Si(111)-(2×2) adatom and rest-atom structure, clean, etch step CH3F(g) → CH3 (on 1 Si) + F (on 1 Si) (CH3F breaking its C-F bond), 1.54 nm² cell by transition-state theory on RPBE//r²SCAN+rVV10 (remark: not checked against measurements) -> log10 of the rate of crossing the barrier in s⁻¹ (from the gas at 1 Torr, per free site, 25 °C) -12.0, log10 of the rate of crossing the barrier in s⁻¹ (from the gas at 1 Torr, per free site, 250 °C) -6.1, log10 of the rate of crossing the barrier in s⁻¹ (from the gas at 1 Torr, per free site, 600 °C) -2.7
the reaction CH3OH* → CH3O* + H* on Ru(10-15) precovered with 1.8 (Cp) per nm², 1.69 nm² cell by optB88-vdW//rev-vdW-DF2 (remark: the same calculation in rev-vdW-DF2 missed its lab check on clean surfaces' barriers; the clean surface's cell may differ in width) -> energy of the transition state less that on the clean surface, both relative to the gas 0.31 eV
4H-carborundum, Be(Si)–B(Si) center, 4H polytype, charge 0, spin 1/2, on the hexagonal site of Si and the hexagonal site of Si, about C1 symmetry, nucleus: C with 1 Be at 1.81 Å and 3 Si at 1.86 Å, 3.07 Å from the atom with the most spin by DD-PBE0 on HSE06 geometries (remark: the cell is far too small for this state) -> isotropic ¹³C hyperfine coupling a 4.48 MHz, axial ¹³C hyperfine coupling b (A∥ = a + 2b) 5.47 MHz, net spin on the atom (in its Voronoi cell) 0.051 electrons
surface step HCOOH* + Cl* → HCOO* + HCl* on an Mo(321) slab carrying 7.2 preadsorbed Cl atoms per nm², 1.11 nm² cell by rev-vdW-DF2 (remark: this method missed its lab check on clean surfaces' barriers; the barrier may be too high, as the path starts above the reactants' lowest state; the layer rearranges into a higher form than its reference, and a lower one may exist) -> reverse activation barrier from the separately adsorbed products 0.53 eV